Formula, System, Method, Remark, Initial-state O 1s binding-energy shift (relative to its element's mean in the defect-free film) [eV], Initial-state O 1s binding-energy shift (relative to the same atom without the defect) [eV]
amorphous Ga-Zn-O with Ga:Zn = 2:1, "O atom (bonded to 1 Ga and 2 Zn; 2.88 Å from the defect) at an O vacancy holding one H (charge +1; as H on metal; the missing O was bonded to 3 Ga; nearest metals Ga at 1.6 Å, Ga at 2.2 Å, Ga at 2.7 Å, Zn at 3.2 Å and Ga at 3.5 Å)", DFT (r2SCAN), "not checked against measurements; a learned potential made the glass; without the cell's charged background, about 0.2 eV higher per unit of positive charge; with the core hole its sign may differ", -0.55, -0.12
"amorphous multicomponent oxide with In, Ga and Zn cations in a mole ratio of 1:4:1", "O atom (bonded to 2 In, 1 Ga and 1 Zn; 3.09 Å from the defect) at an O vacancy holding two H (charge 0; as two H on metals; the missing O was bonded to 1 In, 1 Ga and 1 Zn; nearest metals Zn at 2.1 Å, Ga at 2.2 Å, In at 2.6 Å, Ga at 2.8 Å and Zn at 3.1 Å)", DFT (r2SCAN), not checked against measurements; a learned potential made the glass; with the core hole its sign may differ, -0.05, -0.08
amorphous In-Zn oxide (In:Zn = 1:5), "O atom (bonded to 4 Zn; 3.02 Å from the defect) at two interstitial H from a split H2 (charge 0; as one H on metal and a hydroxyl; the metals nearest to either H are Zn at 1.7 Å, Zn at 1.7 Å, Zn at 2.3 Å, Zn at 2.4 Å and Zn at 2.6 Å)", DFT (r2SCAN), not checked against measurements; a learned potential made the glass; with the core hole its sign may differ, 0.23, 0.01
amorphous In-Ga-Zn oxide (In:Ga:Zn = 1:3:6), "O atom (bonded to 1 In and 2 Zn; 3.44 Å from the defect) at interstitial H (charge -1; as a hydroxyl; nearest metals Ga at 2.3 Å, Zn at 2.3 Å, Zn at 2.6 Å, Zn at 2.7 Å and Zn at 2.8 Å)", DFT (r2SCAN), "not checked against measurements; a learned potential made the glass; metals trap two of the electrons, and in HSE06 such forms are almost never as stable as charge +1; without the cell's charged background, about 0.2 eV higher per unit of positive charge; with the core hole its sign may differ", -0.54, -0.32